Simulation summary

## glassy Ga12.9Si10.7In8.1Sn5.2O63.2
r2SCAN with HSE06's shift results
remark: a learned potential made the glass
computed Tauc gap: 3.25 eV
refractive index at 633 nm: 1.816